rev-vdW-DF2 predicts that RuO₄ (ruthenium(VIII) oxide) (space group C2/c, monoclinic) (ε_biax = +2% in the (001) plane) has an energy relative to the unstrained cell of 0.200 meV/atom and a mean in-plane stress, positive in tension of 0.441 GPa.